Simulation summary

Calculations on hafnium on the magnesium site in B1 MgO (charge 0, spin 1, about C2h symmetry, nucleus: Mg with 6 O at 2.07 to 2.11 Å, 3.05 Å from the atom with the most spin, mean of 2 alike) with PBEsol on HSE06 geometries (remark: another electronic state than HSE06's; not a gapped ground state in this method; the sign means little, as η is near 1) yield a ²⁵Mg NQCC of -1.90 MHz.